- BeHg4Se5 (I-4, No. 82), (100)-plane biaxial strain: -0.8%: SOGGA strain-induced change in total energy 0.608 meV atom⁻¹, half-trace of the in-plane stress tensor (compression negative) -0.474 GPa
- InGaPAs (Cm, No. 8), uniaxial strain ε = +2% along [001]: LDA strain-induced change in total energy 2.872 meV atom⁻¹, uniaxial stress (+ tensile, − compressive) 1.943 GPa
- Sn3CGe2 (P-4m2, No. 115), uniaxial strain ε = +1.5% along [001]: PET-OMAD-S (machine-learned potential) strain-induced change in total energy 1.049 meV atom⁻¹, uniaxial stress (+ tensile, − compressive) 0.955 GPa
- Al2SiO5 (Pnnm, No. 58), [100]–[001] shear strain: +5.4%: rigid-ion Morse (force field) strain-induced change in total energy 6.389 meV atom⁻¹, shear stress component 3.606 GPa
- Si4GeSn3 (P3m1, No. 156), (0001)-plane biaxial strain: -0.8%: r2SCAN strain-induced change in total energy 1.727 meV atom⁻¹, half-trace of the in-plane stress tensor (compression negative) -1.296 GPa
- CdZn4Se4Te (R3m, No. 160), (0001)-plane biaxial strain: +2%: r2SCAN strain-induced change in total energy 6.306 meV atom⁻¹, half-trace of the in-plane stress tensor (compression negative) 2.061 GPa
- HfSi5N8 (I-4), +1% biaxial strain in the (001) plane: SCAN+rVV10 strain-induced change in total energy 1.899 meV atom⁻¹, half-trace of the in-plane stress tensor (compression negative) 3.104 GPa
- RhGa (P2_13, No. 198), (001)-plane biaxial strain: +1%: PBEsol strain-induced change in total energy 2.328 meV atom⁻¹, half-trace of the in-plane stress tensor (compression negative) 2.895 GPa
- Hg3S2Se (P6_3mc, No. 186), (0001)-plane biaxial strain: +2%: PET-OMat-S+D3(BJ) (machine-learned potential) strain-induced change in total energy 5.514 meV atom⁻¹, half-trace of the in-plane stress tensor (compression negative) 1.603 GPa
- Mo3S4 (R-3, No. 148), uniaxial strain ε = -1.5% along [1-100]: PBEsol strain-induced change in total energy 1.093 meV atom⁻¹, uniaxial stress (+ tensile, − compressive) -1.157 GPa
- Ba3SrNb2O9 (P63/mmc), +1% biaxial strain in the (0001) plane: SevenNet-l3i5 (machine-learned potential) strain-induced change in total energy 1.676 meV atom⁻¹, half-trace of the in-plane stress tensor (compression negative) 1.539 GPa
- BaCu2S2 (I4/mmm), -0.75% uniaxial strain along [110]: r2SCAN strain-induced change in total energy 0.239 meV atom⁻¹, uniaxial stress (+ tensile, − compressive) -0.497 GPa
- IrNi5 (P-62m, No. 189), (0001)-plane biaxial strain: -1.5%: MACE-MPA-0 (machine-learned potential) strain-induced change in total energy 8.090 meV atom⁻¹, half-trace of the in-plane stress tensor (compression negative) -7.758 GPa
- Mn3Ge (P6_3/mmc, No. 194), uniaxial strain ε = +0.8% along [1-100]: SevenNet-0 (machine-learned potential) strain-induced change in total energy 0.257 meV atom⁻¹, uniaxial stress (+ tensile, − compressive) 0.893 GPa
- HfZrO4 (I41/a), +0.5% biaxial strain in the (001) plane: PBEsol strain-induced change in total energy 0.854 meV atom⁻¹, half-trace of the in-plane stress tensor (compression negative) 2.910 GPa
- Pb2SeS (P4/mmm, No. 123), (001)-plane biaxial strain: +1.5%: TPSS strain-induced change in total energy 5.326 meV atom⁻¹, half-trace of the in-plane stress tensor (compression negative) 1.946 GPa
- Mn4Co2GaSi (P-4m2, No. 115), (001)-plane biaxial strain: +1.2%: PET-OMat-S (machine-learned potential) strain-induced change in total energy 2.876 meV atom⁻¹, half-trace of the in-plane stress tensor (compression negative) 3.211 GPa
- ZnGaNO (Pca2_1, No. 29), uniaxial strain ε = +3% along [100]: PET-OMat-S (machine-learned potential) strain-induced change in total energy 6.622 meV atom⁻¹, uniaxial stress (+ tensile, − compressive) 5.926 GPa
- cristobalite-type germanium(IV) oxide (P4_12_12, No. 92), uniaxial strain ε = -2.4% along [110]: PBEsol strain-induced change in total energy 0.782 meV atom⁻¹, uniaxial stress (+ tensile, − compressive) -0.691 GPa
- LaAuPb (P63mc), +2.25% shear strain between [1-100] and [0001]: MACE-MPA-0 (machine-learned potential) strain-induced change in total energy 1.570 meV atom⁻¹, shear stress component 0.810 GPa
- NiPdAuZn3 (I4/mmm, No. 139), (110)-plane biaxial strain: +0.75%: PET-OMAD-S (machine-learned potential) strain-induced change in total energy 0.895 meV atom⁻¹, half-trace of the in-plane stress tensor (compression negative) 1.473 GPa
- Ag7Zr6F31 (R-3), -1% uniaxial strain along [11-20]: r2SCAN strain-induced change in total energy 0.344 meV atom⁻¹, uniaxial stress (+ tensile, − compressive) -0.876 GPa
- CsCrTe2 (R3m), -1% biaxial strain in the (0001) plane: MACE-MPA-0 (machine-learned potential) strain-induced change in total energy 1.390 meV atom⁻¹, half-trace of the in-plane stress tensor (compression negative) -0.674 GPa
- Au2Pb (Fd-3m), -1.5% biaxial strain in the (001) plane: LDA strain-induced change in total energy 4.152 meV atom⁻¹, half-trace of the in-plane stress tensor (compression negative) -1.793 GPa
- In2Al5Sb6As (R3m), -4.5% biaxial strain in the (0001) plane: r2SCAN-L strain-induced change in total energy 45.58 meV atom⁻¹, half-trace of the in-plane stress tensor (compression negative) -5.759 GPa
- TaRh2 (Cmmm, No. 65), (100)-plane biaxial strain: +0.75%: PET-MAD-S 1.6 (machine-learned potential) strain-induced change in total energy 1.521 meV atom⁻¹, half-trace of the in-plane stress tensor (compression negative) 2.260 GPa
- YCo5 (P6/mmm), +1% uniaxial strain along [11-20]: PET-OMat-S (machine-learned potential) strain-induced change in total energy 0.565 meV atom⁻¹, uniaxial stress (+ tensile, − compressive) 1.275 GPa
- keatite (SiO2) (P43212), +3.6% shear strain between [001] and [110]: non-SCC DFTB (tight binding) strain-induced change in total energy 1.152 meV atom⁻¹, shear stress component 0.826 GPa
- CoRh3Bi4P4 (P1, No. 1), -3% (100) biaxial strain, out-of-plane dimension fixed: CHGNet 0.3.0 (machine-learned potential) strain-induced change in total energy 22.87 meV atom⁻¹, half-trace of the in-plane stress tensor (compression negative) -6.458 GPa
- KNaBeGeCl6 (R3), +2% biaxial strain in the (0001) plane, other dimensions held: PET-OMat-S+D3(BJ) (machine-learned potential) (remark: doubtful: it relaxed to a cell whose proportions differ from the given one's by over 8%) strain-induced change in total energy 2.318 meV atom⁻¹, half-trace of the in-plane stress tensor (compression negative) 0.634 GPa
- InGa4Al2Sb7 (R3m, No. 160), (0001)-plane biaxial strain: -4.5%: r2SCAN strain-induced change in total energy 49.32 meV atom⁻¹, half-trace of the in-plane stress tensor (compression negative) -6.228 GPa
- Fe5PtPdNi (Amm2, No. 38), (001)-plane biaxial strain: +1%: MACE-MPA-0 (machine-learned potential) strain-induced change in total energy 0.871 meV atom⁻¹, half-trace of the in-plane stress tensor (compression negative) 1.013 GPa